## the aqueous cleavage of the Si-O bond of Si(OSiH3)F2-OSiH3 (a cluster model of SiO2) by HF2⁻, 4 further explicit waters, etchant at 1 mol/L, associative path
ωB97M-V/SMD//B3LYP-D4 results
remark: this method missed its lab check; rough, as its top isn't a saddle
gas-phase electronic part of the Gibbs energy barrier at 25 °C: -65.7 kJ/mol
continuum solvation part of the Gibbs energy barrier at 25 °C: 24.7 kJ/mol
zero-point part of the Gibbs energy barrier at 25 °C: 10.4 kJ/mol
thermal enthalpy part of the Gibbs energy barrier at 25 °C: -0.1 kJ/mol
entropic (-TΔS) part of the Gibbs energy barrier at 25 °C: 57.2 kJ/mol

## In–O bond cleavage in InCl₂(H₂O)-OIn(OH)₂(H₂O) (a cluster model of In₂O₃) by H₃PO₄ in aqueous solution, pathway with the entering group first bound to the metal, at 1 M etchant with 3 more explicit waters
ωB97M-V/SMD//B3LYP-D4 results
remark: this method missed its lab check; the metal has fewer neighbors than in many solids, so may react far more easily than its film; the metal may hold too few waters; ωB97M-V's barriers on metals are below measured ones; forms with a further bridge, which can be much lower, were left out
gas-phase electronic part of the Gibbs energy barrier at 25 °C: -82.7 kJ/mol
continuum solvation part of the Gibbs energy barrier at 25 °C: 118.8 kJ/mol
zero-point part of the Gibbs energy barrier at 25 °C: -4.5 kJ/mol
thermal enthalpy part of the Gibbs energy barrier at 25 °C: -3.9 kJ/mol
entropic (-TΔS) part of the Gibbs energy barrier at 25 °C: 8.4 kJ/mol

## the aqueous cleavage of the Al-O bond of [Al(OH)3-OSi(OH)3]⁻ (a cluster model of a silicate of Al) by water, 3 further explicit waters, in pure water, hydrolysis
ωB97M-V/SMD//B3LYP-D4 results
remark: this method missed its lab check; the metal has fewer neighbors than in many solids, so may react far more easily than its film; the metal may hold too few waters; ωB97M-V's barriers on metals are below measured ones; forms with a further bridge, which can be much lower, were left out
gas-phase electronic part of the Gibbs energy barrier at 25 °C: 41.5 kJ/mol
zero-point part of the Gibbs energy barrier at 25 °C: -5.3 kJ/mol
thermal enthalpy part of the Gibbs energy barrier at 25 °C: -1.2 kJ/mol
entropic (-TΔS) part of the Gibbs energy barrier at 25 °C: 3.0 kJ/mol

## aqueous reaction between the HF₂⁻ anion and Si(SiH₃)₃-H (a cluster analogue of silicon) that breaks the Si–H bond, no added explicit waters, c(etchant) = 1 mol dm⁻³, via an associative pathway
ωB97M-V/SMD//B3LYP-D4 results
remark: this method missed its lab check; with so few waters the barrier may be far off
gas-phase electronic part of the Gibbs energy barrier at 25 °C: -35.7 kJ/mol
continuum solvation part of the Gibbs energy barrier at 25 °C: 72.7 kJ/mol
zero-point part of the Gibbs energy barrier at 25 °C: 0.6 kJ/mol
thermal enthalpy part of the Gibbs energy barrier at 25 °C: 1.5 kJ/mol
entropic (-TΔS) part of the Gibbs energy barrier at 25 °C: 35.4 kJ/mol

## aqueous-phase hydrolysis of the Zr-O linkage by water in the Zr(OH)₃-OZr(OH)₃ cluster representing ZrO₂, microsolvated with 1 extra H2O, in neat H2O, hydrolysis mechanism
ωB97M-V/SMD//B3LYP-D4 results
remark: this method missed its lab check; the metal has fewer neighbors than in many solids, so may react far more easily than its film; the metal may hold too few waters; ωB97M-V's barriers on metals are below measured ones; forms with a further bridge, which can be much lower, were left out
gas-phase electronic part of the Gibbs energy barrier at 25 °C: 25.9 kJ/mol
continuum solvation part of the Gibbs energy barrier at 25 °C: 30.2 kJ/mol
zero-point part of the Gibbs energy barrier at 25 °C: -6.1 kJ/mol
thermal enthalpy part of the Gibbs energy barrier at 25 °C: -1.4 kJ/mol
entropic (-TΔS) part of the Gibbs energy barrier at 25 °C: 1.6 kJ/mol

## Si-Si bond oxidation in an aqueous medium with HO₂⁻ as the oxidant (silicon represented by a Si(SiH₃)(OH)₂-SiH₃ cluster), 1 M etchant, +6 explicit H2O, multi-step oxidation
ωB97M-V/SMD//B3LYP-D4 results
remark: this method missed its lab check
gas-phase electronic part of the Gibbs energy barrier at 25 °C: 47.3 kJ/mol
continuum solvation part of the Gibbs energy barrier at 25 °C: -16.1 kJ/mol
zero-point part of the Gibbs energy barrier at 25 °C: -2.6 kJ/mol
thermal enthalpy part of the Gibbs energy barrier at 25 °C: -1.3 kJ/mol
entropic (-TΔS) part of the Gibbs energy barrier at 25 °C: 6.0 kJ/mol

## aqueous cleavage of the Si-N bond of Si(OSiH3)3-NHSiH3 (a cluster model of silicon oxynitride) by HO2⁻ (keeping its O-O bond), 3 added explicit waters, c(etchant) = 1 mol/L, along the associative path
ωB97M-V/SMD//B3LYP-D4 results
remark: this method missed its lab check; ωB97M-V's Si-N barriers are far below those from measured etch rates
gas-phase electronic part of the Gibbs energy barrier at 25 °C: -109.9 kJ/mol
continuum solvation part of the Gibbs energy barrier at 25 °C: 60.9 kJ/mol
zero-point part of the Gibbs energy barrier at 25 °C: 16.1 kJ/mol
thermal enthalpy part of the Gibbs energy barrier at 25 °C: -3.8 kJ/mol
entropic (-TΔS) part of the Gibbs energy barrier at 25 °C: 66.2 kJ/mol

## aqueous oxidation of the Ge-Ge bond of GeH3-GeH3 (a cluster model of germanium) by H2O2 with HF, 3 more explicit waters, c(etchant) = 1 mol/L, etchant preassembled, oxidation in one step
ωB97M-V/SMD//B3LYP-D4 results
remark: this method missed its lab check; B3LYP-D4 and ωB97M-V disagree, so the saddle may be misplaced; probably too high, as this functional overestimates saddles with a long O-O bond; ωB97M-V's barriers for Ge and SiGe are far above those from measured etch rates
gas-phase electronic part of the Gibbs energy barrier at 25 °C: 123.7 kJ/mol
continuum solvation part of the Gibbs energy barrier at 25 °C: 7.0 kJ/mol
zero-point part of the Gibbs energy barrier at 25 °C: -7.0 kJ/mol
thermal enthalpy part of the Gibbs energy barrier at 25 °C: 2.1 kJ/mol
entropic (-TΔS) part of the Gibbs energy barrier at 25 °C: 44.5 kJ/mol